First-principles data

[r2SCANh] Pb16Ti15VO48 in #139 (remark: the magnetic order is undecided): largest site-resolved magnetic moment = 0.76 μ_B, saturation magnetization = 0.01 T
[DFT (r2SCAN)] CaFe2B6 in #71: largest site-resolved magnetic moment = 1.44 μ_B, saturation magnetization = 0.00 T, absolute DOS spin polarization at EF = 0.00 %, min(E_non-FM) − EFM = -66 meV per magnetic atom
[r2SCAN+rVV10] Bi24NbSb7S48 in #1: largest site-resolved magnetic moment = 1.16 μ_B, saturation magnetization = 0.00 T, min(E_non-FM) − EFM = -1.9 meV per magnetic atom
[DFT (r2SCAN)] Fe3Co in #194: largest site-resolved magnetic moment = 2.88 μ_B, saturation magnetization = 2.48 T, absolute DOS spin polarization at EF = 65 %; vs experiment: Fe3Co (phase not stated): saturation magnetisation 2.504 T (298 K)
[DFT (r2SCAN)] TbNi4Cd in #216 (remark: 4f moments left out; the magnetic order is undecided): largest site-resolved magnetic moment = 0.21 μ_B, saturation magnetization = 0.09 T, absolute DOS spin polarization at EF = 32 %, min(E_non-FM) − EFM = 2 meV per magnetic atom
[DFT (r2SCAN)] Y2Co3Si5 in #15 (remark: the magnetic order is undecided): largest site-resolved magnetic moment = 0.62 μ_B, saturation magnetization = 0.06 T, absolute DOS spin polarization at EF = 3 %, min(E_non-FM) − EFM = -4 meV per magnetic atom
[DFT (r2SCAN)] CoNiAl2 in #123: largest site-resolved magnetic moment = 0.77 μ_B, saturation magnetization = 0.18 T, absolute DOS spin polarization at EF = 23 %, min(E_non-FM) − EFM = 11 meV per magnetic atom
[DFT (r2SCAN)] Ni2VGa in #139 (remark: the magnetic order is undecided): largest site-resolved magnetic moment = 1.07 μ_B, saturation magnetization = 0.00 T, absolute DOS spin polarization at EF = 0.00 %, min(E_non-FM) − EFM = -2.7 meV per magnetic atom
[DFT (r2SCAN)] Nb3Mo2O12 in #60: largest site-resolved magnetic moment = 0.71 μ_B, saturation magnetization = 0.12 T, absolute DOS spin polarization at EF = 100 %, min(E_non-FM) − EFM = 22 meV per magnetic atom
[DFT (r2SCAN)] GdHO in Pnma: largest site-resolved magnetic moment = 6.85 μ_B, saturation magnetization = 0.00 T, min(E_non-FM) − EFM = -7 meV per magnetic atom
[DFT (r2SCAN)] TaCo4Al3 in I4/mmm: largest site-resolved magnetic moment = 0.77 μ_B, saturation magnetization = 0.27 T, absolute DOS spin polarization at EF = 45 %, min(E_non-FM) − EFM = 19 meV per magnetic atom
[DFT (r2SCAN)] B2 GdRh: largest site-resolved magnetic moment = 7.08 μ_B, saturation magnetization = 1.98 T, absolute DOS spin polarization at EF = 1 %, min(E_non-FM) − EFM = 11 meV per magnetic atom; vs experiment: GdRh (phase not stated): saturation moment per atom 3.3 μB (4.2 K)